Crystal & Symmetry & System & Theory & Remark & Result \\
\hline
CaTi2Ir2 & I4/mmm & (100) surface, 6.3 Å film & r2SCAN+SOC & - & density of states within about 0.2 eV of the Fermi level 0.877 states/eV per atom \\
tetragonal ScCo2BSi & I4mm & - & PBEsol & - & density of states within about 0.2 eV of the Fermi level 0.388 states/eV per atom \\
Cu3Au-type PtNi3 & - & - & PBEsol & - & density of states within about 0.2 eV of the Fermi level 1.606 states/eV per atom; mean Fermi velocity 2.583 10⁵ m/s; spin polarisation near the Fermi level -62.39 %; largest spin moment on one atom 0.709 μB \\
trigonal AgAuPdSn (11-20) surface & P3m1 & slab thickness = 9.2 Å & PBEsol & - & density of states within about 0.2 eV of the Fermi level 0.412 states/eV per atom \\
tetragonal SrAu2Al2 & I4/mmm & - & HSE06 & - & density of states within about 0.2 eV of the Fermi level 0.417 states/eV per atom \\
tetragonal Ca4SnP (101) surface & P4/mmm & slab thickness = 12.3 Å & r2SCAN & - & density of states within about 0.2 eV of the Fermi level 0.485 states/eV per atom \\
IrCu & - & (100) film, about 11 Å thick ({111} on the underlying cubic axes), with Pt for the outermost Cu & LDA & - & density of states within about 0.2 eV of the Fermi level 1.152 states/eV per atom \\
tetragonal Nb2VAu & P4/mmm & - & r2SCAN+SOC & - & density of states within about 0.2 eV of the Fermi level 0.857 states/eV per atom; mean Fermi velocity 3.744 10⁵ m/s \\
tetragonal TiNbWAl (110) surface & P4mm & slab thickness = 4.6 Å & r2SCAN & - & density of states within about 0.2 eV of the Fermi level 1.027 states/eV per atom \\
NiPt & - & slab model of the (001) surface, ~8 Å thick, outermost Ni replaced by Co & GAM & - & density of states within about 0.2 eV of the Fermi level 1.534 states/eV per atom; spin polarisation near the Fermi level -80.01 %; largest spin moment on one atom 2.151 μB \\
β-MoNi4 (100) surface & - & slab thickness = 8.5 Å & LDA & - & density of states within about 0.2 eV of the Fermi level 1.054 states/eV per atom \\
WPd2 & Immm & (100) surface, 5.5 Å film & HSE06 & - & density of states within about 0.2 eV of the Fermi level 0.345 states/eV per atom \\
rhombohedral Co3Ni2 (11-20) surface & R-3m & slab thickness = 4.9 Å & PBEsol & - & density of states within about 0.2 eV of the Fermi level 1.271 states/eV per atom; spin polarisation near the Fermi level -69.96 %; largest spin moment on one atom 1.901 μB \\
orthorhombic Pt3Au (110) surface & Pmmm & slab thickness = 9.1 Å & HSE06 & - & density of states within about 0.2 eV of the Fermi level 0.888 states/eV per atom \\
TiPdNiSn & F-43m & (110) surface, 8.8 Å film & WC & - & density of states within about 0.2 eV of the Fermi level 0.886 states/eV per atom \\
LaYGeSe & R3m & (11-20) surface, 6.3 Å film & HSE06 & - & density of states within about 0.2 eV of the Fermi level 0.654 states/eV per atom \\
V4Mo & - & slab model of the (0001) surface, ~9 Å slab cut parallel to the {111} planes of the cubic parent structure & HSEsol & - & density of states within about 0.2 eV of the Fermi level 0.802 states/eV per atom \\
tetragonal UAsS (100) surface & P4/nmm & slab thickness = 9.5 Å & LDA & - & density of states within about 0.2 eV of the Fermi level 1.994 states/eV per atom; spin polarisation near the Fermi level 80.65 %; largest spin moment on one atom 1.919 μB \\
rhombohedral LaPd2Ga (11-20) surface & R-3m & slab thickness = 8.8 Å & r2SCAN & - & density of states within about 0.2 eV of the Fermi level 0.641 states/eV per atom \\
BaPd4B & Pnma & (001) surface, 6.0 Å film & r2SCAN & - & density of states within about 0.2 eV of the Fermi level 0.321 states/eV per atom \\
NiAs-type IrSb (11-20) surface & - & slab thickness = 6.0 Å & optPBE-vdW & - & density of states within about 0.2 eV of the Fermi level 0.831 states/eV per atom \\
tetragonal Mn3Co4Ga (100) surface & I4/mmm & slab thickness = 7.9 Å & HSE06 & - & density of states within about 0.2 eV of the Fermi level 0.227 states/eV per atom; spin polarisation near the Fermi level 26.59 %; largest spin moment on one atom 3.989 μB \\
tetragonal LaFeSn3 & I4mm & - & HSE06 & - & density of states within about 0.2 eV of the Fermi level 0.361 states/eV per atom \\
tetragonal PtAu5Ag4 (110) surface & P4/mmm & slab thickness = 8.1 Å & r2SCAN & doubtful & density of states within about 0.2 eV of the Fermi level 0.366 states/eV per atom \\